[PBE] ordered WS1.5Se0.5 in Pmm2, rhenium atom occupying a tungsten lattice site (site 3 of 4), substitution level 1/8 (remark: doubtful: it includes the strain energy of another functional's geometry): substitutional energy = 1.84 eV
[LDA] Ti3CN2 in P-3m1, S substituting for N, 1 in 8 (remark: doubtful: it includes the strain energy of another functional's geometry): substitutional energy = 2.85 eV